First-principles data

[scalar-relativistic PBE0] isolated Pd⁰–Hf⁰ atom pair, lowest-lying state found, measured from the free-atom dissociation limit (remark: not checked against measurements): interaction energy (0.8 Å apart) = 636.6 eV, interaction energy (0.9 Å apart) = 374.0 eV, interaction energy (1 Å apart) = 224.1 eV
[scalar-relativistic CCSD(T)] isolated H⁰–W⁰ atom pair, lowest-lying state found, measured from the free-atom dissociation limit (remark: not checked against measurements): interaction energy (0.07 Å apart) = 8085.5 eV, interaction energy (0.1 Å apart) = 4607.1 eV, interaction energy (0.125 Å apart) = 3157.6 eV, interaction energy (0.15 Å apart) = 2265.1 eV, interaction energy (0.2 Å apart) = 1260.9 eV, interaction energy (0.25 Å apart) = 762.9 eV
[scalar-relativistic PBE0] isolated F⁰–Tl⁰ atom pair, lowest-lying state found, measured from the free-atom dissociation limit (remark: not checked against measurements): interaction energy (0.25 Å apart) = 7057.3 eV, interaction energy (0.3 Å apart) = 4542.4 eV, interaction energy (0.35 Å apart) = 3060.6 eV, interaction energy (0.4 Å apart) = 2145.5 eV, interaction energy (0.45 Å apart) = 1544.8 eV, interaction energy (0.5 Å apart) = 1130.5 eV
[scalar-relativistic ωB97M-V] isolated Li⁰–Os⁰ atom pair, lowest-lying state found, measured from the free-atom dissociation limit (remark: not checked against measurements; lacks spin-orbit coupling, which matters here): interaction energy (0.7 Å apart) = 121.8 eV, interaction energy (0.8 Å apart) = 73.34 eV, interaction energy (0.9 Å apart) = 44.55 eV, interaction energy (1 Å apart) = 27.25 eV, interaction energy (1.1 Å apart) = 16.92 eV, interaction energy (1.2 Å apart) = 10.82 eV
[scalar-relativistic Hartree-Fock] isolated Br⁰–Au⁰ atom pair, lowest-lying state found, measured from the free-atom dissociation limit (remark: not checked against measurements): interaction energy (0.8 Å apart) = 604.8 eV, interaction energy (0.9 Å apart) = 371.8 eV, interaction energy (1 Å apart) = 229.8 eV, interaction energy (1.1 Å apart) = 143.6 eV, interaction energy (1.2 Å apart) = 90.76 eV, interaction energy (1.3 Å apart) = 57.79 eV
[scalar-relativistic ωB97M-V] an isolated pair of neutral Ar and Y atoms, lowest electronic state found, relative to the separate atoms (remark: not checked against measurements): interaction energy (1.2 Å apart) = 66.06 eV, interaction energy (1.3 Å apart) = 46.04 eV, interaction energy (1.4 Å apart) = 32.41 eV, interaction energy (1.5 Å apart) = 22.92 eV, interaction energy (1.6 Å apart) = 16.20 eV, interaction energy (1.8 Å apart) = 8.020 eV
[scalar-relativistic LDA] single gas-phase pair of neutral Rh atoms, lowest-lying state found, measured from the free-atom dissociation limit (remark: not checked against measurements): interaction energy (0.8 Å apart) = 544.2 eV, interaction energy (0.9 Å apart) = 316.8 eV, interaction energy (1 Å apart) = 188.4 eV, interaction energy (1.1 Å apart) = 113.1 eV, interaction energy (1.2 Å apart) = 67.70 eV, interaction energy (1.3 Å apart) = 39.81 eV
[scalar-relativistic LDA] isolated Al⁰–Sb⁰ atom pair, lowest-lying state found, measured from the free-atom dissociation limit (remark: not checked against measurements): interaction energy (0.2 Å apart) = 11613.2 eV, interaction energy (0.25 Å apart) = 7155.4 eV, interaction energy (0.3 Å apart) = 4760.4 eV, interaction energy (0.35 Å apart) = 3313.2 eV, interaction energy (0.45 Å apart) = 1686.8 eV, interaction energy (0.5 Å apart) = 1245.6 eV
[scalar-relativistic CCSD(T)] an isolated pair of neutral Kr and Mo atoms, lowest electronic state found, relative to the separate atoms (remark: not checked against measurements): interaction energy (1.6 Å apart) = 18.35 eV, interaction energy (1.8 Å apart) = 8.639 eV, interaction energy (2.2 Å apart) = 2.262 eV, interaction energy (2.4 Å apart) = 1.118 eV, interaction energy (2.6 Å apart) = 0.565 eV, interaction energy (2.8 Å apart) = 0.288 eV
[scalar-relativistic LDA] isolated B⁰–Os⁰ atom pair, lowest-lying state found, measured from the free-atom dissociation limit (remark: not checked against measurements): interaction energy (0.2 Å apart) = 6051.0 eV, interaction energy (0.25 Å apart) = 3690.3 eV, interaction energy (0.3 Å apart) = 2410.4 eV, interaction energy (0.35 Å apart) = 1632.8 eV, interaction energy (0.4 Å apart) = 1132.8 eV, interaction energy (0.45 Å apart) = 804.8 eV
[scalar-relativistic PBE0] isolated Se⁰–Hg⁰ atom pair, lowest-lying state found, measured from the free-atom dissociation limit (remark: not checked against measurements): interaction energy (1.4 Å apart) = 36.20 eV, interaction energy (1.5 Å apart) = 22.90 eV, interaction energy (1.6 Å apart) = 14.24 eV, interaction energy (1.8 Å apart) = 4.938 eV, interaction energy (2 Å apart) = 1.190 eV, interaction energy (2.2 Å apart) = -0.086 eV
[scalar-relativistic ωB97M-V] isolated Sb⁰–Pt⁰ atom pair, lowest-lying state found, measured from the free-atom dissociation limit (remark: not checked against measurements): interaction energy (0.9 Å apart) = 506.6 eV, interaction energy (1 Å apart) = 321.1 eV, interaction energy (1.1 Å apart) = 206.3 eV
[scalar-relativistic ωB97M-V] isolated H⁰–Cu⁰ atom pair, lowest-lying state found, measured from the free-atom dissociation limit (remark: not checked against measurements): interaction energy (0.6 Å apart) = 30.03 eV, interaction energy (0.7 Å apart) = 16.05 eV, interaction energy (0.8 Å apart) = 8.093 eV, interaction energy (0.9 Å apart) = 3.354 eV, interaction energy (1 Å apart) = 0.496 eV, interaction energy (1.1 Å apart) = -1.205 eV
[scalar-relativistic PBE0] isolated Mo⁰–Os⁰ atom pair, lowest-lying state found, measured from the free-atom dissociation limit (remark: not checked against measurements; lacks spin-orbit coupling, which matters here): interaction energy (1.8 Å apart) = -1.348 eV, interaction energy (2 Å apart) = -2.675 eV
[scalar-relativistic r2SCAN] an isolated pair of neutral F and Ba atoms, lowest electronic state found, relative to the separate atoms (remark: not checked against measurements): interaction energy (0.5 Å apart) = 957.5 eV, interaction energy (0.6 Å apart) = 553.6 eV, interaction energy (0.7 Å apart) = 341.4 eV, interaction energy (0.8 Å apart) = 208.4 eV, interaction energy (0.9 Å apart) = 123.8 eV, interaction energy (1 Å apart) = 72.62 eV
[scalar-relativistic ωB97M-V] isolated Ga⁰–Os⁰ atom pair, lowest-lying state found, measured from the free-atom dissociation limit (remark: not checked against measurements): interaction energy (0.8 Å apart) = 464.5 eV, interaction energy (0.9 Å apart) = 280.4 eV
[scalar-relativistic CCSD(T)] isolated Kr⁰–Rh⁰ atom pair, lowest-lying state found, measured from the free-atom dissociation limit (remark: not checked against measurements): interaction energy (1.8 Å apart) = 5.108 eV, interaction energy (2 Å apart) = 1.773 eV, interaction energy (2.4 Å apart) = 0.067 eV, interaction energy (2.8 Å apart) = 0.096 eV, interaction energy (3 Å apart) = 0.032 eV
[scalar-relativistic LDA] an isolated pair of neutral S and As atoms, lowest electronic state found, relative to the separate atoms (remark: not checked against measurements): interaction energy (0.5 Å apart) = 1044.0 eV, interaction energy (0.6 Å apart) = 575.4 eV, interaction energy (0.7 Å apart) = 330.8 eV, interaction energy (0.8 Å apart) = 203.1 eV, interaction energy (0.9 Å apart) = 130.5 eV, interaction energy (1 Å apart) = 85.15 eV
[scalar-relativistic CCSD(T)] an isolated pair of neutral Ba and Pt atoms, lowest electronic state found, relative to the separate atoms (remark: not checked against measurements; lacks spin-orbit coupling, which matters here): interaction energy (1.2 Å apart) = 134.4 eV, interaction energy (1.3 Å apart) = 84.03 eV, interaction energy (1.4 Å apart) = 52.10 eV, interaction energy (1.5 Å apart) = 31.57 eV, interaction energy (1.6 Å apart) = 18.27 eV, interaction energy (1.8 Å apart) = 4.105 eV
[scalar-relativistic MP2] isolated F⁰–Al⁰ atom pair, lowest-lying state found, measured from the free-atom dissociation limit (remark: not checked against measurements): interaction energy (0.1 Å apart) = 8853.0 eV, interaction energy (0.125 Å apart) = 6216.3 eV, interaction energy (0.15 Å apart) = 4597.6 eV, interaction energy (0.2 Å apart) = 2776.8 eV, interaction energy (0.25 Å apart) = 1790.8 eV, interaction energy (0.3 Å apart) = 1191.9 eV
[scalar-relativistic LDA] an isolated pair of neutral Co and Xe atoms, lowest electronic state found, relative to the separate atoms (remark: not checked against measurements): interaction energy (0.3 Å apart) = 8927.3 eV, interaction energy (0.35 Å apart) = 6006.3 eV, interaction energy (0.4 Å apart) = 4210.7 eV, interaction energy (0.45 Å apart) = 3004.7 eV, interaction energy (0.5 Å apart) = 2141.1 eV, interaction energy (0.6 Å apart) = 1153.2 eV
[scalar-relativistic Hartree-Fock] isolated B⁰–Ga⁰ atom pair, lowest-lying state found, measured from the free-atom dissociation limit (remark: not checked against measurements): interaction energy (0.1 Å apart) = 10849.9 eV, interaction energy (0.125 Å apart) = 7530.3 eV, interaction energy (0.15 Å apart) = 5450.5 eV, interaction energy (0.2 Å apart) = 3091.3 eV, interaction energy (0.25 Å apart) = 1906.9 eV, interaction energy (0.3 Å apart) = 1263.9 eV
[scalar-relativistic Hartree-Fock] isolated Si⁰–Xe⁰ atom pair, lowest-lying state found, measured from the free-atom dissociation limit (remark: not checked against measurements): interaction energy (1.2 Å apart) = 75.59 eV, interaction energy (1.3 Å apart) = 54.12 eV, interaction energy (1.4 Å apart) = 38.49 eV, interaction energy (1.5 Å apart) = 27.20 eV, interaction energy (1.6 Å apart) = 19.16 eV, interaction energy (1.8 Å apart) = 9.505 eV
[scalar-relativistic ωB97M-V] isolated Xe⁰–Ba⁰ atom pair, lowest-lying state found, measured from the free-atom dissociation limit (remark: not checked against measurements): interaction energy (3.75 Å apart) = 0.126 eV, interaction energy (4 Å apart) = 0.065 eV, interaction energy (4.4 Å apart) = 0.008 eV